Simulation summary

compound & system & method & remark & ²⁷Al Fermi contact coupling A_iso [MHz] & ²⁷Al anisotropic hyperfine constant b (A∥ = a + 2b) [MHz] \\
\hline
alpha-Al₂O₃ & point defect As_{Al}, charge -1, spin 1/2, about C3 symmetry, nucleus: Al with 6 O at 1.87 to 1.98 Å, 3.19 Å from the atom with the most spin & DD-PBE0 on HSE06 geometries & the isotropic part lacks core polarization & -7.00 & 0.93 \\